First-principles data

Q: What does r²SCAN give for AgIn₃ (space group No. 187) (remark: doubtful)?
A: The Fermi-surface average of vF is 11.26 10⁵ m/s.

Q: What does PBEsol give for ordered Cd₀.₅Zn₀.₅Se (space group No. 115) (under uniaxial strain of -3% in the [001] direction, other dimensions fixed) (remark: doubtful)?
A: The tension-positive uniaxial stress is -2.232 GPa.